DFT results

Q: What does DFT (PBEsol) give for lateral W diffusion within the coincidence-lattice interface of Ir(111) on Ti-terminated TiN(111) (lattices matched 16:13 by surface cells, in-plane rotation 13.9°, TiN lattice strained to fit by 0.8% and 0.8%) (remark: the same calculation in r2SCAN missed its lab check; an idealized interface; metastable, as the host can rebuild around the defect)?
A: The migration energy of the W–vacancy pair on Ir sites along [-101] is 3.16 eV and the migration energy of the W–vacancy pair on Ir sites along [1-21] is 3.16 eV.